Within DD-r2SCAN, Tc on Hf's site in monoclinic HfO2 [P21/c] (in its lowest form at each charge) (remark: not checked against measurements) is found to have a charge-state transition level (+/0) referenced to the VBM of 2.20 eV, a pressure dependence of the (+1/0) level above EV, d(ET − EV)/dP of 35 meV/GPa and a d(EC − ET)/dp, +1/0 level of -27 meV/GPa.

Within ωB97M-V//ωB97X-D3(BJ), the gas-phase dissociative ionization e⁻ + Te(tBu)F → TeF + tBu⁺ + 2 e⁻ (remark: not checked against measurements) is found to have a thermodynamic threshold energy at 0 K of 8.71 eV.

Within ωB97M-V//ωB97X-D3(BJ), the gas-phase dissociation RuF4⁻ → RuF3⁻ + F (remark: not checked against measurements) is found to have a dissociation energy at 0 K of 4.87 eV.

Within HSE06, Ag on Cd's site in wurtzite CdSe [P63mc] is found to have a ZPL energy for electron capture by the 0 charge state of 1.20 eV, a Franck-Condon shift dFC for capture of an electron by a center of charge 0 of 0.16 eV, a peak emission energy Eem for electron capture at charge 0 (if radiative) of 1.04 eV and a PL band width W(300 K) for electron capture by the 0 state of 0.21 eV.

gaseous AlBr2I⁺ (doublet, cation of: dibromoiodoaluminium) was studied in ωB97X-D3(BJ), where its zero-point vibrational energy (ZPVE) equals 0.090 eV.

Within HSE06 ΔSCF on r2SCAN+rVV10 geometries, a surface O atom (bonded to 2 Al, and to Ir of the adsorbate; accepting an H bond from O; 0.1 Å below the adsorbate-free surface's top heavy atom) beside the adsorbed product of the step O-H* + Ir(acac)3 → O-Ir(acac)2* + Hacac on hydroxylated α-Al2O3(0001), with 15.3 bridging OH per nm² (coverage 0.73 per nm²) (remark: its lab check passed, but had no case like this; the product may have lower forms) is found to have an EB(O 1s) (adsorbate-free surface E_vac = 0, calibrated to one experimental line) of 533.39 eV and an O 1s BE shift from the substrate signal of -0.77 eV.

Within rev-vdW-DF2, CH3C(CH2)OH adsorbed on Co(0001) is found to have a nearest-neighbour C_ads–Co_surf distance of 1.98 Å, a longest C-C bond length in the adsorbate of 1.50 Å and an intramolecular C–O bond length of the adsorbed species of 1.44 Å.

Within r2SCAN with half a core hole, an O atom (neighbours Zn at 1.98 Å (which has 5 O), In at 2.02 Å (5 O), In at 2.15 Å (6 O); 3.02 Å from the defect) at an O vacancy (charge 0; the missing O was bonded to 2 In and 1 Ga; nearest metals Ga at 1.6 Å, In at 1.9 Å, In at 2.6 Å, Zn at 2.7 Å and Zn at 2.9 Å) in amorphous In-Ga-Zn oxide (In:Ga:Zn = 2:1:1) (remark: such values missed their lab check; a learned potential made the glass) is found to have an O K-edge absorption onset shift relative to the same atom without the defect of -0.53 eV and a defect-induced shift of the same atom's O K-edge absorption centroid of -0.14 eV.